First-principles data

monoclinic PbAs (space group C2/m, #12), uniaxial ε_[001] = -4.5%, ε$_⊥$ = 0 | r2SCAN+rVV10 | mean distance to the nearest neighbour: 2.594 Å | shortest distance from As to its first shell of neighbours: 2.407 Å | longest distance from As to its first shell of neighbours: 2.412 Å
tetragonal Mo$_4$N$_3$ (space group I4/mmm, #139), constrained to the Ti$_4$N$_3$ lattice | DFT-r2SCAN | mean distance to the nearest neighbour: 2.111 Å | mean distance from the Mo site to its first shell of neighbours: 2.135 Å
Se3Te2 (space group Cc), +3.6% biaxial strain in the (001) plane, other dimensions held | rev-vdW-DF2 | mean distance to the nearest neighbour: 2.516 Å | shortest distance from Se to its first shell of neighbours: 2.450 Å | longest distance from Se to its first shell of neighbours: 2.636 Å
W2MoGa2 (space group P4/mbm), on the lattice of Ta2MoGa2 | DFT-r2SCAN | mean distance to the nearest neighbour: 2.567 Å | mean distance from the W site to its 6 nearest neighbours: 2.661 Å
cubic V$_3$Sb (space group Pm-3n, #223), constrained to the Nb$_3$Sb lattice | DFT-r2SCAN | mean distance to the nearest neighbour: 2.717 Å | mean distance from the V site to its 14 nearest neighbours: 3.068 Å
Ta3N5 (space group Cmcm), +3% uniaxial strain along [001], other dimensions held | DFT-r2SCAN | mean distance to the nearest neighbour: 2.006 Å | shortest distance from N to its first shell of neighbours: 1.959 Å | longest distance from N to its first shell of neighbours: 2.291 Å
trigonal AgCuF$_6$ (space group P312, #149), [1-100], [0001] shear strain component = +1.2% | DFT-r2SCAN | mean distance to the nearest neighbour: 1.902 Å | shortest distance from Cu to its first shell of neighbours: 1.880 Å | longest distance from Cu to its first shell of neighbours: 1.885 Å
tetragonal FeIr$_3$Ga$_2$ (space group P4/mmm, #123), +2% biaxial (110) strain at constant perpendicular cell length | DFT-PBEsol | mean distance to the nearest neighbour: 2.605 Å | shortest distance from Ir to its first shell of neighbours: 2.592 Å | longest distance from Ir to its first shell of neighbours: 2.671 Å
bcc sulfur hexafluoride (space group Im-3m, #229), 4 GPa | HSE06+D3 | mean distance to the nearest neighbour: 1.556 Å | shortest distance from F to its first shell of neighbours: 1.556 Å | longest distance from F to its first shell of neighbours: 1.556 Å
monoclinic Mg$_2$Ge$_2$S$_3$Se (space group C2/m, #12), constrained to the Mg$_2$Mn$_2$S$_3$Se lattice | DFT-PBEsol | mean distance to the nearest neighbour: 2.574 Å | mean distance from the Ge site to its 6 nearest neighbours: 2.638 Å
Sb2Te3 (space group I41md), on the lattice of In2Te3 | DFT-PBEsol | mean distance to the nearest neighbour: 2.963 Å | mean distance from the Sb site to its 4 nearest neighbours: 3.018 Å
tetragonal CrPt$_2$Cd (space group P4/mmm, #123), uniaxial ε_[110] = +2.4%, ε$_⊥$ = 0 | DFT-r2SCAN | mean distance to the nearest neighbour: 2.730 Å | shortest distance from Pt to its first shell of neighbours: 2.679 Å | longest distance from Pt to its first shell of neighbours: 2.944 Å
LaC2 (space group Fm-3m), on the lattice of LaN2 | DFT-r2SCAN | mean distance to the nearest neighbour: 2.527 Å | mean distance from the C site to its 4 nearest neighbours: 2.527 Å
tetragonal Cd$_3$SnS$_3$Se (space group P4/mmm, #123), constrained to the Cd$_3$ZnS$_3$Se lattice | DFT-r2SCAN | mean distance to the nearest neighbour: 2.701 Å | mean distance from the Sn site to its 6 nearest neighbours: 2.720 Å
orthorhombic Ca$_2$Zn$_6$SiGe (space group Amm2, #38) | DFT-r2SCAN (remark: doubtful) | mean distance to the nearest neighbour: 2.599 Å
trigonal MoNbSeTe$_3$ (space group P3m1, #156), constrained to the MoVSeTe$_3$ lattice | rVV10 | mean distance to the nearest neighbour: 2.723 Å | mean distance from the Nb site to its 6 nearest neighbours: 2.728 Å
ZrTi2Si3 (space group I4/mmm), on the lattice of ZrPd2Si3 | DFT-r2SCAN | mean distance to the nearest neighbour: 2.430 Å | mean distance from the Ti site to its first shell of neighbours: 2.397 Å
tetragonal Ga$_2$Al$_4$P$_3$Sb$_3$ (space group P-4m2, #115), -3.6% biaxial (001) strain at constant perpendicular cell length | DFT-HSE06 | mean distance to the nearest neighbour: 2.409 Å | shortest distance from Ga to its first shell of neighbours: 2.365 Å | longest distance from Ga to its first shell of neighbours: 2.547 Å
orthorhombic Y$_5$ScGa$_2$O$_2$ (space group Amm2, #38), [010], [100] shear strain component = +4.5% | DFT-r2SCAN | mean distance to the nearest neighbour: 2.484 Å | shortest distance from Y to its first shell of neighbours: 2.409 Å | longest distance from Y to its first shell of neighbours: 2.487 Å
cubic trinickel silicide (Ni$_3$Si) (space group Fm-3m, #225), constrained to the Mn$_3$Si lattice | DFT-PBEsol | mean distance to the nearest neighbour: 2.409 Å | mean distance from the Ni site to its 8 nearest neighbours: 2.409 Å
Ag3Mn3VS8 (space group R-3m), +1.5% biaxial strain in the (0001) plane, other dimensions held | DFT-PBEsol | mean distance to the nearest neighbour: 2.454 Å | shortest distance from V to its first shell of neighbours: 2.387 Å | longest distance from V to its first shell of neighbours: 2.387 Å
Cr3Re4 (space group I4/mmm), on the lattice of Cr3Mn4 | DFT-r2SCAN | mean distance to the nearest neighbour: 2.365 Å | mean distance from the Re site to its 14 nearest neighbours: 2.598 Å
monoclinic C$_2$I$_4$O$_2$Pt$_2$ (space group C2/c, #15), +1.6% biaxial (010) strain at constant perpendicular cell length | r2SCAN+D3(BJ) | mean distance to the nearest neighbour: 1.880 Å | shortest distance from O to its first shell of neighbours: 1.137 Å | longest distance from O to its first shell of neighbours: 1.137 Å
alpha-tungsten(VI) oxide (space group P4/ncc, #130), uniaxial ε_[001] = +1.5%, ε$_⊥$ = 0 | DFT-PBEsol | mean distance to the nearest neighbour: 1.834 Å | shortest distance from O to its first shell of neighbours: 1.765 Å | longest distance from O to its first shell of neighbours: 1.902 Å